Computed values

Crystal & System & Method & Remark & Transition level above valence band of ZnO (0/-1) [eV] \\
\hline
an O vacancy with added N near the interface of amorphous Al2O3 on ZnO(11-20) & 0.5 Å into the amorphous Al2O3 from interface 1 & HSE06 & one site in one model; this method missed its lab check & 2.04 \\